First-principles data

AuBr3Fr (No. 139) by r2SCAN+rVV10 shifted to the HSE06 gap -> energy at which direct absorption first reaches 10 per micrometre 0.96 eV, ideal PCE at 0.5 μm absorber thickness (direct transitions only) 28.1 %
TiFeNiSn (F-43m) by r2SCAN -> reflectance (λ = 450 nm) 50 %, reflectance (λ = 550 nm) 48 %, reflectance (λ = 633 nm) 48 %, reflectance (λ = 650 nm) 47 %
C22H28MgN2O10 (No. 2) by r2SCAN+rVV10 -> n(N 2p) per atom summed over filled states 3.6, nitrogen 2p band centre (filled states only, valence band top at zero) -3.83 eV, n(H 1s) per atom summed over filled states 0.6, hydrogen 1s band centre (filled states only, valence band top at zero) -5.87 eV, n(C 2p) per atom summed over filled states 2.7, carbon 2p band centre (filled states only, valence band top at zero) -4.68 eV
Au2MnPt (No. 123) by r2SCAN -> reflectance (λ = 450 nm) 63 %, reflectance (λ = 550 nm) 62 %, reflectance (λ = 633 nm) 66 %, reflectance (λ = 650 nm) 67 %